First-principles data

crystal, space group, theory, result
NiO5RaY2, Immm, r2SCAN+U, quadrupole coupling size (Ni) 50.0 MHz; highest NQR line (Ni) 25.0 MHz
ordered LaNiAs0.5P0.5, P-6m2, r²SCAN, nearest neighbours (Ni–As) 2.36 Å; nearest neighbours (Ni–P) 2.36 Å; nearest neighbours (La–Ni) 3.10 Å